DFT results

Task: estimate the LDA result for Cu2Sc2STe3 (C2) (+1% biaxial strain in the (100) plane).
Answer: energy relative to the unstrained cell 1.362 meV/atom and mean in-plane stress, positive in tension 0.990 GPa

Task: estimate the r2SCAN+D3(BJ) result for Sn3PtS6Se2 (P3m1) (+2.4% uniaxial strain along [11-20]).
Answer: energy relative to the unstrained cell 4.924 meV/atom and uniaxial stress, positive in tension 2.839 GPa

Q: What does HSE06 give for orthorhombic ordered Sn$_{0.5}$Ge$_{0.5}$ (Pmna, no. 53) (ε_[010] = +2%, uniaxial)?
A: The energy relative to the unstrained cell is 2.917 meV/atom and the uniaxial stress, positive in tension is 1.665 GPa.

Task: estimate the PET-MAD-S 1.6+D3(BJ) (machine-learned potential) result for tetragonal CuGa$_{2}$AsS$_{2}$ (I-4m2, no. 119) (uniaxial strain ∥ [100]: +2%, transverse dimensions constant).
Answer: energy relative to the unstrained cell 3.171 meV/atom and uniaxial stress, positive in tension 2.553 GPa